Calculated properties

3R-MoSSe (space group R3m), sheet, 1 layer
functional: PBE+D3(BJ)
remark: doubtful
valence band maximum below the vacuum level: 5.24 eV